Calculated properties

| Compound | Symmetry | Functional | Remark | Density of states within about 0.2 eV of the Fermi level [states/eV per atom] | Spin polarisation near the Fermi level [%] | Largest spin moment on one atom [μB] |
|---|---|---|---|---|---|---|
| ordered MnS0.5Se0.5 | No. 141 | r²SCAN | not the ground state | 0.094 | 38.06 | 4.509 |